First-principles data

- c-In₂O₃, cobalt substituting for indium, charge +1, spin 1/2, on the In site with 6 O at a mean 2.18 Å, about S6 symmetry, nucleus: In with 6 O at 2.17 to 2.21 Å, 5.07 Å from the atom with the most spin, mean of 6 alike: DD-PBE0 on HSE06 geometries quadrupole coupling eQVzz/h of ¹¹⁵In 157 MHz, net spin on the atom (in its Voronoi cell) 0.000 electrons
- InGaZnO4 (space group P2/m), vacancy of In, Ga and Zn ordered in rows, charge -1, spin 1, on the In site with 6 O at a mean 2.19 Å, about C2h symmetry, nucleus: In with 6 O at 2.12 to 2.28 Å, 3.98 Å from the atom with the most spin, mean of 2 alike: r2SCAN on HSE06 geometries (remark: this charge is never the stable one) quadrupole coupling eQVzz/h of ¹¹⁵In -129 MHz, net spin on the atom (in its Voronoi cell) -0.001 electrons